Calculated properties

With N12-SX, we obtain for Ga substituting for Ge in a sheet of Ge2PtSe2Te2 (1 in 10) (remark: doubtful) an ionization potential of 5.81 eV. Calculations on the (010) surface of LiCdInSe3 in Cm (8.4 Å film) with r2SCAN yield an ionization potential of 6.19 eV.